We ran r²SCAN on monoclinic (P21/c) Hf$_{0.5}$Zr$_{0.5}$O$_2$ with V on 12.5% of cation sites and N on 6.25% of anion sites (stress-free, one quasi-random Hf14Zr14V4O60N4 cell) and found that its mean static relative permittivity at constant strain is 20.7, its lowest eigenvalue of the clamped static dielectric tensor is 16.9, its intermediate principal value of the clamped static dielectric tensor is 22.0 and its largest eigenvalue of the static dielectric tensor at fixed strain is 23.2.
We ran r²SCAN+rVV10 on the reaction [CHO2]* + HfCp(NMe2)3 → NMe2* + [CHO2]Hf(C5H5)(NMe2)2* (HfCp(NMe2)3 = (cyclopentadienyl)tris(dimethylamido)hafnium) at a full inhibitor layer of HCOOH (bound by HCOOH + OH* → CHO2* + H2O; 6.7 per nm²), less one molecule per cell, on a-HfO$_2$ slab with 6.7 surface OH per nm² (1.19 nm² cell) (remark: not checked against measurements; one patch of a glass that a learned potential made) and found that its ΔE, separated reactants → adsorbed products is -1.26 eV.
When the NbSi$_2$ film grown by thermal ALD from sequential NbCl$_5$ and SiH$_4$ exposures, in that order, on Si-terminated NbSi$_2$(10$\bar{1}$2) (doses: 10 Pa for 2 s then 100 Pa for 10 s, with 5 s purges) is calculated with a mean-field microkinetic model on r²SCAN+rVV10//rev-vdW-DF2 (worse than guessing on published processes) (remark: this model missed its lab check; some by-products' volatility is assumed; saturation is unsure, as dense layers rebuild the surface; etching; that may be false, as this functional puts deposition too far uphill; the amount may depend on the film's assumed reach), the net areal density of Nb atoms added per cycle at 200 °C is -0.19 atoms/nm², the net areal density of Si atoms added per cycle at 200 °C is -0.38 atoms/nm², the net areal density of Nb atoms added per cycle at 300 °C is -5.0 atoms/nm², the net areal density of Si atoms added per cycle at 300 °C is -10 atoms/nm², the net areal density of Nb atoms added per cycle at 400 °C is -5.0 atoms/nm² and the net areal density of Si atoms added per cycle at 400 °C is -10 atoms/nm².
When the gas-phase reaction CFCl3 → CFCl2 + Cl is calculated with PBE0-D3(BJ), the C-Cl bond length to the leaving ligand in the reactant is 1.760 Å, the sum of Wiberg-Mayer bond orders to the leaving ligand is 1.00, the relaxed stretching force constant of the bond being broken is 282 N/m, the Σq_Bader over the atoms of the leaving ligand, reactant state is -0.13 e and the vertical bond dissociation energy, electronic energy only is 330 kJ/mol.
We ran HSE06 at r²SCAN's lattice on the complex formed by an oxygen interstitial defect and a substitutional indium impurity in diamond cubic Si (charge +1, Cs symmetry, local vibrational mode: the 2nd highest of 2, mainly a stretch of Si-O) (remark: the structure may be metastable in r2SCAN) and found that its harmonic mode frequency ω (64-site supercell, Brillouin zone sampled at one point) is 620 cm⁻¹.
We ran optB88-vdW//r²SCAN+rVV10 on the reaction O-H* + Hf(NMe2)4 → O-Hf(NMe2)3* + HNMe2 (Hf(NMe2)4 = tetrakis(dimethylamido)hafnium) at a full inhibitor layer of acetylacetone (enol) (bound by Hacac + OH* → C5H7O2* + H2O; 3.6 per nm²) on a-Al$_2$O$_3$ slab with 7.2 surface OH per nm² (1.11 nm² cell) (remark: not checked against measurements; from a constrained structure, not a true saddle; one patch of a glass that a learned potential made; the slab has a lower form) and found that its ΔE$_{TS}$ (vs. separated reactants) is 0.79 eV and its activation energy from the adsorbed state is 1.73 eV.
We ran rev-vdW-DF2 with HSE06 band edges on Si on Mg's site in rutile MgF2 (P42/mnm) (with the pure elements as reservoirs) (remark: an unsure finite-size correction; not checked against measurements) and found that its formation energy for E$_F$ in the middle of the band gap is 3.11 eV and its defect charge state q (E$_F$ at midgap) is 2 e.
When a phosphorus interstitial defect in trigonal Te is calculated with r²SCAN+rVV10, the phosphorus Bader net charge at a total defect charge of +3 is -0.10 e, the phosphorus Bader net charge at a total defect charge of +1 is -0.22 e, the phosphorus Bader net charge at a total defect charge of 0 is -0.25 e and the phosphorus Bader net charge at a total defect charge of -1 is -0.29 e.
When the gas-phase dissociative ionization e⁻ + SeH(NMe2) → Se(NMe2) + H⁺ + 2 e⁻ is calculated with B2GP-PLYP-D3(BJ)//ωB97X-D3(BJ) (remark: not checked against measurements), the minimum energy thermochemically required for the reaction at 0 K is 16.19 eV.
We ran transition-state theory on r²SCAN+rVV10 on the etch step (*O)3SiCl + Cl2(g) → (*O)2SiCl2 + *OCl (Cl2 breaking the Si-O back bond) on amorphous SiO$_2$ slab terminated with OH at an areal density of 4.1 nm⁻² (at the Si that starts bonded to O at 1.61, O at 1.63, O at 1.64 and Cl at 2.01 Å, whose 1.64 Å bond breaks, 1.45 nm² cell) (remark: this method missed its lab check on barriers; a lower path may exist; one patch of a glass that a learned potential made; one site of one small amorphous model; the surface is metastable, as it has a lower form) and found that its log10 of the elementary-step rate per free surface site in s⁻¹ from the gas at p = 1 Torr and T = 25 °C is -40.4, its log10 of the elementary-step rate per free surface site in s⁻¹ from the gas at p = 1 Torr and T = 250 °C is -21.9, its log10 of the elementary-step rate per free surface site in s⁻¹ from the gas at p = 1 Torr and T = 600 °C is -12.0, its common logarithm of the rate coefficient in s⁻¹ for crossing the barrier from the adsorbed state at 25 °C is -37.9, its common logarithm of the rate coefficient in s⁻¹ for crossing the barrier from the adsorbed state at 250 °C is -16.5 and its common logarithm of the rate coefficient in s⁻¹ for crossing the barrier from the adsorbed state at 600 °C is -5.1.
We ran RPBE//rev-vdW-DF2 on the reaction Ni(CH2CHCH2)Cp(g) + 4 SiH3Cl(g) → NiSi2(s) + CpH(g) + CH3CHCH2(g) + 2 SiCl2(g) + 5 H2(g) (remark: this method missed its lab check, putting depositions too far uphill) and found that its electronic energy of reaction is 0.51 eV, its reaction Gibbs energy at 200 °C with all gaseous species at partial pressures of 1 bar is -1.97 eV, its reaction Gibbs energy at 300 °C with all gaseous species at partial pressures of 1 bar is -2.45 eV and its reaction Gibbs energy at 400 °C with all gaseous species at partial pressures of 1 bar is -2.94 eV.
When a gold-on-gallium substitution in hexagonal GaN (in the growth that favours it most, with chemical potentials relative to the elements of -0.17 eV for Au and -0.27 eV for Ga) is calculated with r²SCAN with HSE06 band edges (remark: not checked against measurements), the defect formation energy ΔH$_D$,q (q = +2, E$_F$ = E$_V$) is 5.62 eV, the defect formation energy ΔH$_D$,q (q = +1, E$_F$ = E$_V$) is 5.38 eV, the defect formation energy ΔH$_D$,q (q = 0, E$_F$ = E$_V$) is 6.38 eV, the defect formation energy ΔH$_D$,q (q = -1, E$_F$ = E$_V$) is 8.08 eV, the defect formation energy ΔH$_D$,q (q = -2, E$_F$ = E$_V$) is 10.43 eV and the formation energy for E$_F$ in the middle of the band gap is 6.38 eV.
We ran r²SCAN ΔSCF on r²SCAN+rVV10 geometries on a C atom (in C14H17Ru; bonded to 2 H and 2 C; one of 2 alike) of the adsorbed product of the step Ru(EtCp)2 → C14H17Ru* + H* (Ru(EtCp)2 dissociates at a C-H bond of an ethyl's CH3) on clean Ir(111) (coverage 0.98 per nm²) (remark: not checked against measurements; the product may have lower forms) and found that its core-level C 1s binding-energy shift (relative to C bonded to 2 H and 2 C in gaseous Ru(EtCp)2, after adding the adsorbate-free surface's work function) is -0.45 eV, its initial-state part of the C 1s shift (relative to C bonded to 2 H and 2 C in gaseous Ru(EtCp)2, after adding the adsorbate-free surface's work function) is 1.32 eV and its final-state (screening) part of the C 1s shift (relative to C bonded to 2 H and 2 C in gaseous Ru(EtCp)2, after adding the adsorbate-free surface's work function) is -1.77 eV.
When a Ga atom (bonded to 4 O; 3.37 Å from the defect) at an O vacancy holding one H (charge +1; as H on metal; the missing O was bonded to 3 Ga; nearest metals Ga at 1.8 Å, Ga at 2.0 Å, Ga at 2.9 Å, Ga at 3.0 Å and Ga at 3.4 Å) in amorphous Ga2O3 is calculated with r²SCAN (remark: such values missed their lab check; a learned potential made the glass), the ⁷¹Ga quadrupole coupling constant (C_Q) is -16.7 MHz and the quadrupolar asymmetry parameter η$_Q$ is 0.25.
We ran optB88-vdW//r²SCAN+rVV10 on the reaction Hf(OiPr)4 → Hf(OiPr)3* + OiPr* (Hf(OiPr)4 = tetraisopropoxohafnium) at a full inhibitor layer of (dimethylamino)trimethylsilane (bound by SiMe3(NMe2) → SiC5H14N* + ½ H2; 2.0 per nm²) on clean W(110) (1.48 nm² cell) (remark: not checked against measurements; a product has no bond to the surface, and might desorb; the inhibitors move aside, over an unknown barrier) and found that its ΔE, separated reactants → adsorbed products is 0.77 eV.
We ran transition-state theory with Eckart tunneling on ωB97M-V//ωB97X-D3(BJ) on the gas-phase protolysis MoO2I2 + N2H4 → MoO2(NH2NH)I + HI (remark: this method missed its lab check on rates) and found that its log10 k$_{HPL}$ at 100 °C (k in cm³/molecule/s) is -15.3, its log10 k$_{HPL}$ at 200 °C (k in cm³/molecule/s) is -15.3, its log10 k$_{HPL}$ at 300 °C (k in cm³/molecule/s) is -15.2 and its log10 k$_{HPL}$ at 400 °C (k in cm³/molecule/s) is -15.2.
We ran HSE on V_O near the a-HfO$_2$/a-InGaZnO$_4$ interface (0.9 Å into the amorphous InGaZnO4 from interface 2, at a site bonded to 2 Ga + 1 Hf) (remark: one site in one model; one charge is only metastable; the glass itself may hold the carrier; a nearby site is lower; a lower state of another sort isn't counted; a lower structure may be missing; this method missed its lab check; includes rebonding) and found that its total mass-weighted displacement, +2/0 is 15.9 amu^½ Å.
When Mn on Ga's site in InGaZnO4 (P2/m) (Ga and Zn ordered in rows, charge 0, spin 2, about Cs symmetry, nucleus: In with 6 O at 2.14 to 2.25 Å, 3.63 Å from the atom with the most spin, mean of 2 alike) is calculated with DD-PBE0 on HSE06 geometries, the Voronoi spin population of the atom is 0.003 electrons.
We ran ωB97M-V/SMD//B3LYP-D4 with no outer waters on the neutral complex [Co(C$_4$H$_4$O$_6$)(H$_2$O)$_3$] in water (octahedral, quartet, ligand bound by 1 alcohol OH and 2 carboxyl O, protonated at alcohol O and coordinated alcohol O; ligand, in any protonation state: L-tartrate) and found that its lowest Wiberg bond index (WBI) among the Co–carboxyl O bonds is 0.19, its largest Wiberg index of the Co–O bonds to carboxyl donor atoms is 0.20, its Wiberg bond order from Co to the ligand's alcohol OH is 0.13, its WBI_min(Co–OH2) is 0.14 and its largest Co–O(water) Wiberg bond index is 0.16.
We ran PBEsol (partly with r²SCAN force constants) + T-matrix and Boltzmann transport on an iron-on-germanium substitution in zinc-blende GeSi (ordered model, neutral, 1e20 defects/cm³) (remark: the same calculation in r2SCAN missed its lab check; from a small supercell, whose images affect the defect strongly; the real, disordered material conducts heat much less well) and found that its mean inverse phonon lifetime at 0.5 THz from defect-induced force-constant changes alone is 0.021 ns⁻¹, its mean inverse phonon lifetime at 1 THz from defect-induced force-constant changes alone is 0.33 ns⁻¹, its mean inverse phonon lifetime at 1.5 THz from defect-induced force-constant changes alone is 1.8 ns⁻¹, its mean inverse phonon lifetime at 2 THz from defect-induced force-constant changes alone is 7.3 ns⁻¹, its mean inverse phonon lifetime at 3 THz from defect-induced force-constant changes alone is 51 ns⁻¹ and its mean inverse phonon lifetime at 4 THz from defect-induced force-constant changes alone is 51 ns⁻¹.
We ran HSE06 on r²SCAN geometries on an O atom (bonded to 3 In and 1 Zn; 3.63 Å from the defect) at an O vacancy holding one H (charge +1; as H on metal; the missing O was bonded to 1 In and 3 Zn; nearest metals Zn at 2.0 Å, In at 2.1 Å, Zn at 2.4 Å, Zn at 2.5 Å and Zn at 3.4 Å) in amorphous multicomponent oxide with In, Ga and Zn cations in a mole ratio of 3:1:2 (remark: such values missed their lab check; a learned potential made the glass) and found that its nuclear quadrupole coupling constant C_Q of ¹⁷O is 1.28 MHz.
We ran r²SCAN+rVV10 on acetic acid adsorbed on clean Ru(0001) (1.01 nm² cell) and found that its nearest-neighbour distance from the molecule's O to surface Ru is 2.15 Å, its max. Δd/d$_0$ of the molecule's O-H bonds on adsorption is 4 % and its net QTAIM (Bader) charge of the adsorbed species is -0.04 e.
When wurtzite GaN containing 16.7 at.% lanthanum relative to total cations ((0001) film at +2% biaxial strain, one quasi-random Ga40La8N48 cell, uniform polarization reversal through the layered hexagonal structure) is calculated with HSE06 on r²SCAN+rVV10 geometries, the calculated bandgap energy (at the transition state) is 2.28 eV.
When the reaction Si-O + H2 → Si-H + H-O of one molecule with one Si-O bond in hydrogen-free silicon oxycarbide glass with 9 atomic percent carbon (simulated as Si$_{42}$C$_{10}$O$_{64}$) (at one 1.63 Å bond picked as typical, with the attacked Si bonded to 4 O, and the leaving O to 2 Si at an angle of 134° to the bond) is calculated with PBE0-D3(BJ) on r²SCAN+rVV10 geometries (remark: the same calculation in r2SCAN+rVV10 missed its lab check on reaction energies; the glass is a bond-switching model), the energy of reaction from the separated gas molecule and glass, negative when energetically favored is 1.55 eV.